First-principles data

Rb6NiSi2O8 (P-1) by r2SCAN+U → ⟨V_Bader⟩(Rb) 25.9 Å³, ⟨V_Bader⟩(Ni) 13.3 Å³, ⟨V_Bader⟩(Si) 2.9 Å³, ⟨V_Bader⟩(O) 17.9 Å³
V4O5F7 (P1) by r2SCAN+U → ⟨V_Bader⟩(V) 7.0 Å³, ⟨V_Bader⟩(O) 15.0 Å³, ⟨V_Bader⟩(F) 13.6 Å³
intermetallic BaPdIn4 (Cmcm) by DFT-r2SCAN → ⟨V_Bader⟩(Ba) 26.9 Å³, ⟨V_Bader⟩(Pd) 23.0 Å³, ⟨V_Bader⟩(In) 26.6 Å³
Cl2CrF4 (C2/m) by r2SCAN+rVV10 → ⟨V_Bader⟩(Cr) 7.1 Å³, ⟨V_Bader⟩(Cl) 22.2 Å³, ⟨V_Bader⟩(F) 13.6 Å³